Calculated properties

crystal, symmetry, case, functional, remark, formation energy E_f [eV]
trigonal ordered Ba0.5Ca0.5PtGa, "P-3m1, #164", "Ca(Ga) (q = 0), 24 atoms per supercell, pure elements as reference", OFR2, doubtful: it includes the strain energy of another functional's geometry, 0.89
IrNiCu2Al4, Cmm2, "neutral Ir vacancy, 32-atom cell, from the pure elements", r2SCAN, -, 3.11
tetragonal Ta2Mo, "I4/mmm, #139", "V(Mo) (q = 0), supercell of 27 atoms, under tantalum-rich conditions", rev-vdW-DF2, doubtful: it includes the strain energy of another functional's geometry, 2.60
monoclinic ordered Mg0.5Zn1.5SnO4, "C2/m, #12", "V(Zn) (q = 0) (6-fold site), 28 atoms per supercell, pure elements as reference", mBEEF, doubtful: it includes the strain energy of another functional's geometry, 5.85